Calculated properties

With r2SCAN meta-GGA, we obtain for cubic Nb3Al2C (space group P4132, no. 213) a shear modulus μ of 123 GPa and a Young's modulus of 307 GPa.

Calculations on trigonal Ni2Ga2Al (space group P-3m1, no. 164) with DFT (PBEsol) yield a shear modulus μ of 79 GPa and a Young's modulus of 199 GPa.

Calculations on trigonal SrIr2As2 (space group P3221, no. 154) with r2SCAN+rVV10 yield a shear modulus μ of 38 GPa and a Young's modulus of 103 GPa.

With r2SCAN meta-GGA, we obtain for hexagonal Sc2Nb2AlC2Cl (space group P63/mmc, no. 194) a shear modulus μ of 90 GPa and a Young's modulus of 222 GPa.

Calculations on rhombohedral MnGa15As15Te (space group R3m, no. 160) with r2SCAN meta-GGA yield a shear modulus μ of 43 GPa and a Young's modulus of 106 GPa.

Calculations on tetragonal Pd4S (tetrapalladium sulfide) (space group P-421c, no. 114) with r2SCAN meta-GGA yield a shear modulus μ of 39 GPa and a Young's modulus of 108 GPa.

With r2SCAN meta-GGA, we obtain for orthorhombic HoIrSi (space group Pnma, no. 62) a shear modulus μ of 82 GPa and a Young's modulus of 210 GPa.

With r2SCAN meta-GGA, we obtain for hexagonal SmPd2Pb (space group P63/mmc, no. 194) a shear modulus μ of 34 GPa and a Young's modulus of 93 GPa.

With r2SCAN meta-GGA, we obtain for monoclinic Sr12GeAs3N4 (space group P21/m, no. 11) a shear modulus μ of 31 GPa and a Young's modulus of 77 GPa.

Calculations on (H3O)4(N2O5)(NO3)4 (space group C2) with r2SCAN+rVV10 yield a shear modulus μ of 6 GPa and a Young's modulus of 15 GPa.

Calculations on YScNi2 (space group Amm2) with r2SCAN meta-GGA yield a shear modulus μ of 22 GPa and a Young's modulus of 61 GPa.

With r2SCAN meta-GGA, we obtain for orthorhombic ErPd3Si2 (space group Imma, no. 74) a shear modulus μ of 59 GPa and a Young's modulus of 158 GPa.

Calculations on triclinic Mg7PtV16O48 (space group P-1, no. 2) with r2SCAN meta-GGA yield a shear modulus μ of 37 GPa and a Young's modulus of 90 GPa.

Calculations on monoclinic Li3TaO4 (lithium orthotantalate) (space group C2/m, no. 12) with r2SCAN meta-GGA yield a shear modulus μ of 58 GPa and a Young's modulus of 145 GPa.

Calculations on monoclinic CaMgC3 (space group P21/m, no. 11) with r2SCAN+rVV10 yield a shear modulus μ of 51 GPa and a Young's modulus of 130 GPa.

With r2SCAN meta-GGA, we obtain for hexagonal NaBC6 (space group P-6, no. 174) a shear modulus μ of 77 GPa and a Young's modulus of 186 GPa.

Calculations on monoclinic Cr8Se13 (space group C2/m, no. 12) with r2SCAN meta-GGA yield a shear modulus μ of 28 GPa and a Young's modulus of 69 GPa.

With r2SCAN meta-GGA, we obtain for monoclinic Ni3W7O20 (space group C2/m, no. 12) a shear modulus μ of 116 GPa and a Young's modulus of 301 GPa.

Calculations on Fe4As5Te3 (space group P1) with r2SCAN meta-GGA yield a shear modulus μ of 97 GPa and a Young's modulus of 227 GPa.

Calculations on Y5N3Te3 (space group Cmcm) with r2SCAN meta-GGA yield a shear modulus μ of 18 GPa and a Young's modulus of 44 GPa.

Calculations on rhombohedral Ba7In4HfTa4O24 (space group R3m, no. 160) with r2SCAN meta-GGA yield a shear modulus μ of 91 GPa and a Young's modulus of 231 GPa.

With r2SCAN meta-GGA, we obtain for tetragonal Ba3Sc2Te2O12 (space group P42/mcm, no. 132) a shear modulus μ of 82 GPa and a Young's modulus of 206 GPa.

With r2SCAN meta-GGA, we obtain for cubic CeTh3O8 (space group I-43m, no. 217) a shear modulus μ of 89 GPa and a Young's modulus of 232 GPa.

Calculations on orthorhombic MoNiPt (space group Pmmn, no. 59) with r2SCAN meta-GGA yield a shear modulus μ of 114 GPa and a Young's modulus of 300 GPa.